Calculations on orthorhombic FeRe (Pmma) (on the lattice of MnFe) with mBEEF yield a density of states within about 0.2 eV of the Fermi level of 0.688 states/eV per atom and a mean Fermi velocity of 5.127 10⁵ m/s.